Calculated properties

formula  symmetry  theory  remark  E$_{form}$ [eV atom⁻¹]  observed
NiAsS$_4$  C2/m, no. 12  DFT-HSE06  doubtful: it includes the strain energy of another functional's geometry  -0.06  -
BiZr$_2$  I4/mmm, no. 139  DFT-HSE06  -  -0.45  -
Pt$_2$IrW$_3$  P4/mmm, no. 123  DFT-r2SCAN  -  -0.21  -
Al3InTe4  Pm-3m  RPA@r2SCAN  -  -0.29  -
FePt2  Immm  DFT-HSE06  doubtful: it relaxed to a cell whose proportions differ from the given one's by over 8%  -0.45  -
In$_4$Zn$_4$Sr$_3$Ba  Pm, no. 6  PET-OMAD-S (machine-learned potential)  -  -0.37  -
Hf$_3$CdN$_4$  Pm$\bar{3}$m, no. 221  BEEF-vdW  -  -1.11  -
GaHgSSe  R3m, no. 160  rev-vdW-DF2  doubtful: it includes the strain energy of another functional's geometry  -0.17  -
NbMoCN  P2$_1$/m, no. 11  DFT (LDA)  doubtful: it includes the strain energy of another functional's geometry  -0.65  -
PtRhRuW  Pmmm, no. 47  r2SCAN+SOC  -  -0.18  -
Ga4AlN4Sb  R3m  DFT-r2SCAN  -  -0.54  -
Sc$_2$O$_2$S  P$\bar{3}$m1, no. 164  DFT (LDA)  -  -3.40  Sc2O2S (hexagonal, P63/mmc): formation enthalpy = -1828 kJ/mol (298 K)
GeSi$_9$  R3m, no. 160  TPSS  doubtful: it includes the strain energy of another functional's geometry  0.01  -
BiAlO3  R-3  revTPSS  doubtful: it includes the strain energy of another functional's geometry  -2.10  -
MoNbAl2  P4/mmm  RPA@r2SCAN  -  -0.20  -
Li3Au4Zn  P4/mmm  rSCAN  doubtful: it includes the strain energy of another functional's geometry  -0.46  -
Ti$_2$ZrSSe$_5$  Cm, no. 8  DFT-HSE06  doubtful: it includes the strain energy of another functional's geometry  -1.39  -
AlGaInBSb$_4$  P222, no. 16  DFT-HSE06  doubtful: it includes the strain energy of another functional's geometry  0.03  -
TaMo3  Fm-3m  rMS-RPBEl  -  -0.12  -
Cu$_2$LuLaO$_2$Se$_2$  P4mm, no. 99  DFT-PBEsol  -  -2.00  -
TaNb₃PN₃  Cm  DFT-r2SCAN  -  -1.06  -
K4SSe  P4/mmm  MS-B86bl  -  -1.09  -
AgCN  P6mm, no. 183  PET-OMAD-S+D3(BJ) (machine-learned potential)  doubtful: it relaxed to a cell whose proportions differ from the given one's by over 8%  0.60  AgCN (R3m): formation enthalpy = 146.1 kJ/mol (298 K)
Zn$_2$Ni$_2$LaMg  P$\bar{3}$m1, no. 164  rSCAN  doubtful: it includes the strain energy of another functional's geometry  -0.29  -